{"compound": "NiSi thermal ALD (Ni(acac)2 → Si2H6) on Ni/Si-terminated NiSi(111)", "system": "doses: 10 Pa for 2 s then 100 Pa for 10 s, with 5 s purges, acac: acetylacetonate", "method": "a mean-field microkinetic model on r2SCAN+rVV10//rev-vdW-DF2 (worse than guessing on published processes)", "remark": "this model missed its lab check; growth from the precursor alone may be false; the model has no sink for the precursor's carbon, so any that stays limits growth; saturation is unsure, as dense layers rebuild the surface; no growth of NiSi, with solid SiC favoured; that may be false, as this functional puts deposition too far uphill", "net Ni growth per cycle (400 °C) [atoms/nm²]": 0.00, "net Si growth per cycle (400 °C) [atoms/nm²]": 0.00}